Calculated properties

Within r2SCAN+rVV10 with HSE06 band edges, Pnnm CaBr$_2$(010) on a P$\bar{3}$m1 MgAl$_2$C$_2$(10$\bar{1}$1) substrate is found to have a valence-band edge of the film above that of the substrate of -3.30 eV and a conduction-band edge of the film above that of the substrate of 0.0575 eV.

Within r2SCAN+rVV10 with HSE06 band edges, P42/mnm SnO2(110) on P21/m TiS3(10-1) is found to have a valence-band edge of the film above that of the substrate of -3.11 eV and a conduction-band edge of the film above that of the substrate of -1.35 eV.

P6$_3$mc BeO(10$\bar{1}$0) on a Fd$\bar{3}$m Si(100) substrate was studied in r2SCAN+rVV10 with HSE06 band edges, where its valence-band edge of the film above that of the substrate equals -4.73 eV and its conduction-band edge of the film above that of the substrate equals 3.74 eV.

R-3 CrI3(0001) on P63/mmc MoSe2(0001) was studied in r2SCAN+rVV10 with HSE06 band edges, where its valence-band edge of the film above that of the substrate equals -0.508 eV and its conduction-band edge of the film above that of the substrate equals -0.431 eV.

P$\bar{6}$2m CaP(10$\bar{1}$0) on a Fm$\bar{3}$m CaS(100) substrate was studied in r2SCAN+rVV10 with HSE06 band edges, where its valence-band edge of the film above that of the substrate equals 2.12 eV and its conduction-band edge of the film above that of the substrate equals -0.247 eV.

R$\bar{3}$c AlF$_3$(10$\bar{1}$4) on an I4/mmm CaO$_2$(001) substrate was studied in r2SCAN+rVV10 with HSE06 band edges, where its valence-band edge of the film above that of the substrate equals -5.76 eV and its conduction-band edge of the film above that of the substrate equals -0.128 eV.

Within r2SCAN+rVV10 with HSE06 band edges, P6$_3$/m Si$_3$N$_4$(0001) on a Fm$\bar{3}$m PbSe(111) substrate, coincidence cell 2 is found to have a valence-band edge of the film above that of the substrate of -1.04 eV and a conduction-band edge of the film above that of the substrate of 4.44 eV.

Within r2SCAN+rVV10 with HSE06 band edges, P6$_3$/mmc BN(0001) on a C2/m HgCdO$_2$(11$\bar{1}$) substrate is found to have a valence-band edge of the film above that of the substrate of -0.448 eV and a conduction-band edge of the film above that of the substrate of 3.22 eV.

Within r2SCAN+rVV10 with HSE06 band edges, P6$_3$mc ZnO(10$\bar{1}$0) on a P6$_3$mc BeO(0001)A substrate is found to have a valence-band edge of the film above that of the substrate of 0.932 eV and a conduction-band edge of the film above that of the substrate of -6.14 eV.

Within r2SCAN+rVV10 with HSE06 band edges, Fm$\bar{3}$m CaTe(100) on an I4/mmm Ca$_4$P$_2$O(001) substrate is found to have a valence-band edge of the film above that of the substrate of 0.303 eV and a conduction-band edge of the film above that of the substrate of 0.291 eV.

Within r2SCAN+rVV10 with HSE06 band edges, Fm-3m SrF2(110) on R3m BaTiO3(11-20), fit 2 is found to have a valence-band edge of the film above that of the substrate of -2.96 eV and a conduction-band edge of the film above that of the substrate of 2.45 eV.

Within r2SCAN+rVV10 with HSE06 band edges, Fm$\bar{3}$m NaI(110) on a P4$_2$/mnm SnO$_2$(110) substrate, coincidence cell 2 is found to have a valence-band edge of the film above that of the substrate of 1.83 eV and a conduction-band edge of the film above that of the substrate of 3.45 eV.

Within r2SCAN+rVV10 with HSE06 band edges, Amm2 KNbO$_3$(100) on a Pm$\bar{3}$m BaSnO$_3$(100) substrate is found to have a valence-band edge of the film above that of the substrate of -1.05 eV and a conduction-band edge of the film above that of the substrate of -0.343 eV.

I4$_1$/amd TbVO$_4$(100) on a P6$_3$mc CdSe(10$\bar{1}$0) substrate was studied in r2SCAN+rVV10 with HSE06 band edges (remark: 4f levels left out), where its valence-band edge of the film above that of the substrate equals -3.01 eV and its conduction-band edge of the film above that of the substrate equals -0.0130 eV.

Within r2SCAN+rVV10 with HSE06 band edges, I$\bar{4}$2d CuAlSe$_2$(110) on an I$\bar{4}$2d ZnGeAs$_2$(110) substrate is found to have a valence-band edge of the film above that of the substrate of -0.828 eV and a conduction-band edge of the film above that of the substrate of 0.460 eV.

Within r2SCAN+rVV10 with HSE06 band edges, I4/mmm CsAuCl$_3$(112) on a R$\bar{3}$m Sb$_2$Te$_2$Se(0001) substrate is found to have a valence-band edge of the film above that of the substrate of -0.921 eV and a conduction-band edge of the film above that of the substrate of -0.288 eV.

P-4m2 AlInAs2(100) [zincblende (110)] on Fm-3m PbS(110), fit 2 was studied in r2SCAN+rVV10 with HSE06 band edges, where its valence-band edge of the film above that of the substrate equals 0.155 eV and its conduction-band edge of the film above that of the substrate equals 1.11 eV.

Pnma TlAgTe(001) on P3121 Se(10-10) was studied in r2SCAN+rVV10 with HSE06 band edges, where its valence-band edge of the film above that of the substrate equals 0.757 eV and its conduction-band edge of the film above that of the substrate equals 0.0613 eV.

F$\bar{4}$3m BP(100) on a P4/nmm Bi$_2$OS$_2$(001) substrate was studied in r2SCAN+rVV10 with HSE06 band edges, where its valence-band edge of the film above that of the substrate equals 0.736 eV and its conduction-band edge of the film above that of the substrate equals 1.75 eV.

Within r2SCAN+rVV10 with HSE06 band edges, P63/m Si3N4(10-10) on P21/c LaTaO4(100) is found to have a valence-band edge of the film above that of the substrate of 3.01 eV and a conduction-band edge of the film above that of the substrate of 3.80 eV.

Within r2SCAN+rVV10 with HSE06 band edges, P4/nmm LaCuOS(102) on a Pnma Sb$_2$S$_3$(100) substrate is found to have a valence-band edge of the film above that of the substrate of 1.21 eV and a conduction-band edge of the film above that of the substrate of 2.29 eV.

I4$_1$/amd ZrSiO$_4$(100) on a P$\bar{4}$m2 InGaSb$_2$(001) [zincblende (100)] substrate was studied in r2SCAN+rVV10 with HSE06 band edges, where its valence-band edge of the film above that of the substrate equals -5.43 eV and its conduction-band edge of the film above that of the substrate equals 0.952 eV.

Fm-3m Mg2Ge(110) on R-3c LaAlO3(10-14) was studied in r2SCAN+rVV10 with HSE06 band edges, where its valence-band edge of the film above that of the substrate equals 4.42 eV and its conduction-band edge of the film above that of the substrate equals -0.406 eV.

P6$_3$/mmc LiO(11$\bar{2}$0) on a Pnma Sb$_2$S$_3$(100) substrate was studied in r2SCAN+rVV10 with HSE06 band edges, where its valence-band edge of the film above that of the substrate equals -1.12 eV and its conduction-band edge of the film above that of the substrate equals 1.46 eV.